Computed values

BiMoO4 (space group Pnna) was studied in r²SCAN+rVV10, where its volume equals 13.3 Å³ per atom.
Ag8Al4Th (space group I4/mmm) was studied in r2SCAN, where its volume equals 17.9 Å³ per atom.